Calculated properties

MgCdZn2Se4 (magnesium cadmium zinc selenide) (No. 8), (010) facet, 4.1 Å film
functional: PBEsol
calculated electronic band gap: 2.38 eV

CdZn4S3Se2 (I-4m2), (100) surface, 5.9 Å film
functional: HSE06
calculated electronic band gap: 2.63 eV

MoNi2Si3 (molybdenum nickel silicide) (No. 26)
functional: WC
calculated electronic band gap: 0.00 eV

(110)-oriented intermetallic MnFe2Ni surface (No. 99), 5.2 Å film
functional: HSE06
calculated electronic band gap: 0.00 eV